{"formula": "Cu2CdSnSe3S", "sg": "Cm", "case": "Sn vacancy", "xc": "r²SCAN with HSE06 band edges", "remark": "further charges may be stable", "number of unpaired electrons (q = +1)": 1, "number of unpaired electrons (q = 0)": 0.00, "number of unpaired electrons (q = -2)": 0.00}